First-principles data

1. In3MoO7 (P21): r2SCAN+U shifted to the HSE06 gap refractive index at long wavelengths 2.30, electronic permittivity 5.28, refractive index at 589 nm 2.50, birefringence at long wavelengths 0.197, birefringence at 589 nm 0.225, onset of direct absorption at 1 per μm 2.20 eV
2. YGaO3 (C2/c): r2SCAN shifted to the HSE06 gap refractive index at long wavelengths 1.84, electronic permittivity 3.37, refractive index at 589 nm 1.86, birefringence at long wavelengths 0.052, birefringence at 589 nm 0.055, Abbe number 46
3. KB3N2H12 (Cmcm, No. 63): r2SCAN shifted to the HSE06 gap refractive index at long wavelengths 1.51, electronic permittivity 2.27, refractive index at 589 nm 1.52, birefringence at long wavelengths 0.003, birefringence at 589 nm 0.003, Abbe number 55
4. Rb2(O2)(OH) (Fmmm, No. 69): r2SCAN shifted to the HSE06 gap refractive index at long wavelengths 1.55, electronic permittivity 2.41, refractive index at 589 nm 1.58, birefringence at long wavelengths 0.126, birefringence at 589 nm 0.141, onset of direct absorption at 1 per μm 2.74 eV
5. magnesium cadmium zinc oxide (MgCdZn2O4) (I-42m, No. 121): r2SCAN shifted to the HSE06 gap refractive index at long wavelengths 1.93, electronic permittivity 3.72, refractive index at 589 nm 2.04, birefringence at long wavelengths 0.011, birefringence at 589 nm 0.003, onset of direct absorption at 1 per μm 2.52 eV
6. K2Sn(SO4)2 (R-3m): r2SCAN shifted to the HSE06 gap refractive index at long wavelengths 1.75, electronic permittivity 3.07, refractive index at 589 nm 1.78, birefringence at long wavelengths 0.016, birefringence at 589 nm 0.023, Abbe number 40
7. sodium protactinium sulfide (Na3PaS4) (Cmmm, No. 65): r2SCAN shifted to the HSE06 gap refractive index at long wavelengths 2.20, electronic permittivity 4.85, refractive index at 589 nm 2.34, birefringence at long wavelengths 0.237, birefringence at 589 nm 0.288, Abbe number 10
8. rubidium potassium chromium fluoride (RbK2CrF6) (P2_1/c, No. 14): r2SCAN+U shifted to the HSE06 gap refractive index at long wavelengths 1.43, electronic permittivity 2.06, refractive index at 589 nm 1.44, birefringence at long wavelengths 0.003, birefringence at 589 nm 0.004, Abbe number 85